{"compound": "F diffusion along the coincidence interface of Cu(111) with bcc Ta(110)", "system": "surface cell ratio 14:10, misorientation 10.2°, Ta strain ε1 = 3.1%, ε2 = -2.7%", "method": "RPBE", "remark": "the same calculation in r2SCAN missed its lab check; an idealized interface", "migration barrier of the pair of substitutional F and a vacancy on Cu sites (along [-101]) [eV]": 1.37, "migration barrier of the pair of substitutional F and a vacancy on Cu sites (along [1-21]) [eV]": 1.37, "migration barrier of the interstitial F (along [-101]) [eV]": 1.09, "migration barrier of the interstitial F (along [1-21]) [eV]": 1.09}